Calculated properties

compound  symmetry  case  functional  E$_{form}$ [eV]
Pd$_{12}$In$_{3}$Sn  P4/mmm  neutral vacancy on the Pd sublattice (VPd) (site 5 of 5), 32-atom cell, from the pure elements  PET-OMAD-S (machine-learned potential)  1.24